Calculated properties

## monoclinic tungsten trioxide-structured tungsten trioxide (−101) with a rhodium(001) overlayer
r2SCAN+rVV10 results
interface spacing: 1.58 angstrom

## TiN(001) on BeO(10−10) (wurtzite structure)
r2SCAN+rVV10 results
interface spacing: 2.15 angstrom

## Hf(0001) on ThO2(110) (fluorite structure)
r2SCAN+rVV10 results
interface spacing: 2.25 angstrom

## alumina(01−12) (corundum type) with a nickel(001) overlayer
r2SCAN+rVV10 results
interface spacing: 1.96 angstrom